DFT results

(101) surface of α-cristobalite SiO2 with 4.9 Q³ silanols/nm², band of the umbrella of CH3 bonded to C (mixed with the wag of CH2 bonded to C and O; 2 modes per cell) at the reacting site after the step O-H* + SiMe3(OEt) → O-SiMe2(OEt)* + CH4, 1.6 nm² cell by DFT-PBEsol (remark: not checked against measurements; the product may have lower forms; rough, from few k-points) -> infrared band strength per cell, summed over the two in-plane axes 24 km/mol